Simulation summary

bare TiN(100), surface Ti atom (bonded to 5 N, and to Cl of the adsorbate; 0.1 Å below the adsorbate-free surface's top heavy atom; one of 3 alike) beside intact adsorbed SiHCl3, coverage 0.86 per nm²; RPBE ΔSCF on r²SCAN+rVV10 geometries (remark: its lab check passed, but had no case like this; its calibration, in a metal, may not carry over; at best metastable, as a reacted form is lower); core-level Ti 2p3/2 binding energy (from the Fermi level, calibrated to one measured line): 454.74 eV
bare, unpassivated (001) surface of the C54 polymorph of TiSi$_{2}$, surface Ti atom (bonded to 8 Si, and to Cl of the adsorbate; 0.1 Å above the adsorbate-free surface's top heavy atom) beside reacted SiMe3Cl (split into C3H9Si (on Si and Ti) and Cl (on Ti)), coverage 0.64 per nm²; r²SCAN ΔSCF on r²SCAN+rVV10 geometries (remark: its lab check passed, but had no case like this; the thin slab distorts; the surface is metastable, as it has a lower form; its calibration, in a metal, may not carry over; other products may be lower); core-level Ti 2p3/2 binding energy (from the Fermi level, calibrated to one measured line): 454.29 eV
fluorinated anatase TiO2(001), with 4.7 terminal F per nm², surface Ti atom (bonded to 5 O; 1.6 Å below the surface's top heavy atom; one of 3 alike); PBEsol ΔSCF on r²SCAN+rVV10 geometries (remark: its lab check passed, but had no case like this; the real surface's full reconstruction is left out; its calibration, in a metal, may not carry over; less sure for a transition metal in a compound); core-level Ti 2p3/2 binding energy (from the vacuum level, calibrated to one measured line): 463.75 eV
a-HfO$_{2}$ between two TiN(001) contacts (5.2 extra O/nm²), Ti atom (bonded to 5 N at 1.94 to 2.12 Å; 4.1 Å from the defect's centre; 0.3 Å into the electrode from the electrode's outer plane) at H on O's site (2.6 Å into the amorphous HfO2 from the electrode's outer plane) in a stack; r²SCAN ΔSCF (remark: atoms' shifts narrowly missed their lab check; one small model of the interface; the stack has a lower, rebuilt form; atoms move off their sites); core-level Ti 2p3/2 binding energy (from the Fermi level, calibrated to one measured line): 455.34 eV; core-level Ti 2p binding-energy shift (relative to the mean line inside the electrode without the defect): 0.28 eV
clean RuAl(110), Ti atom (bonded to 4 O, and to Ru of the surface) of intact adsorbed Ti(OMe)4, coverage 1.00 per nm²; PBEsol ΔSCF on r²SCAN+rVV10 geometries (remark: its lab check passed, but had no case like this; its calibration, in a metal, may not carry over; less sure for a transition metal in a compound); core-level Ti 2p3/2 binding energy (from the Fermi level, calibrated to one measured line): 455.07 eV